DFT results

r²SCAN run on mullite-type Bi₂Ga₂Al₂O₉ (remark: has imaginary modes) finished: ion-clamped dielectric constant = 4.16, refractive index n = 2.04, birefringence = 0.072, normal-incidence reflectivity from ε∞ = 0.117, electronic contribution to the polarizability = 22.7 Å³ per formula unit, highest polar longitudinal optical phonon frequency = 881 1/cm